Mg₂BaCsF₇ [P4/mmm] by HSE06 → calculated energy gap 8.40 eV
CrAgCsCl₆ [C2] by r²SCAN+U+rVV10 → calculated energy gap 0.63 eV
InZnYTe₃ [Pnma] by HSE06 → calculated energy gap 1.49 eV
HfMgSc₂As₄ [P2/m] by r2SCAN → calculated energy gap 0.00 eV
MnRb₃F₅ [I4/mcm] by HSE06 → calculated energy gap 5.30 eV
Zn₃Ni₂Ca₃ [Pnma] by r2SCAN → calculated energy gap 0.00 eV
UAg₂CaS₄ [Cm] by HSE06 → calculated energy gap 1.66 eV
Al₃GdEuO₇ [P2₁] by HSE06 → calculated energy gap 2.00 eV